rSCAN gives KNa2Sb [Fm-3m] an E_f of -0.6 eV per atom.
PBEsol gives AgAsCaS₄ [I4̄, tetragonal] an E_f of -0.6 eV per atom.
PBEsol gives Al₂Ga₄N₃P₃ [C222, orthorhombic] an E_f of -0.4 eV per atom.
r2SCAN predicts that GaIn4P2As3 [I-4m2] has an E_f of -0.4 eV per atom.
r2SCAN gives NaSeTeY [R3m, rhombohedral] an E_f of -1.8 eV per atom.
r2SCAN gives CuGaLaPd [R3m, rhombohedral] an E_f of -0.6 eV per atom.
HSE06 predicts that EuIrCuZn [R3m] has an E_f of -0.2 eV per atom.
r2SCAN gives Cs₂F₆LuNa [Fm3̄m, cubic] an E_f of -3.6 eV per atom.
r²SCAN+rVV10 predicts that BaFeRhP2 [I-4m2] has an E_f of -0.9 eV per atom.
MS-B86bl predicts that InO₃V [R3̄, rhombohedral] (remark: doubtful: it includes the strain energy of another functional's geometry) has an E_f of -1.8 eV per atom.
AM05 predicts that Br₂Cl₂KPdRb [P2/m, monoclinic] has an E_f of -1.4 eV per atom.
HSE06 predicts that IrRhP2S2 [P21] has an E_f of -1.0 eV per atom.